Computed values

NdPtSn intermetallic (space group P6̄2m) / r2SCAN / states at the Fermi level per eV per atom of its element (Nd 5d): 0.38 / states at the Fermi level per eV per atom of its element (Pt 5d): 0.14 / states at the Fermi level per eV per atom of its element (Sn 5s): 0.029 / states at the Fermi level per eV per atom of its element (Sn 5p): 0.16
CaPdIn (space group Pnma) / r2SCAN / states at the Fermi level per eV per atom of its element (Ca 3d): 0.29 / states at the Fermi level per eV per atom of its element (Pd 4d): 0.18 / states at the Fermi level per eV per atom of its element (In 5s): 0.057 / states at the Fermi level per eV per atom of its element (In 5p): 0.63